- Ta3S2 (I4/mmm): r²SCAN+D3(BJ) DOS near EF (about ±0.4 eV) 0.503 states/eV per atom, max. Γ phonon freq. (computed cell) 317.2 cm^-1
- moncheite (platinum ditelluride): LDA (VWN) (remark: doubtful) average vF 5.089 10⁵ m/s